According to rev-vdW-DF2, CN* on N-precovered Ru(0001), 3.9 N nm⁻² (lateral cell area: 1.02 nm²) (remark: the search may have missed a lower arrangement of the layer) has a smallest bond length between C of the adsorbate and Ru of the surface of 1.98 Å, a smallest bond length between N of the adsorbate and Ru of the surface of 2.35 Å and a d_C–N of the adsorbed species of 1.23 Å.